Calculated properties

With PBEsol, we obtain for CaHfAg7Hg3 in Pm an average Ag-site bond length (first coordination sphere) of 2.946 angstrom.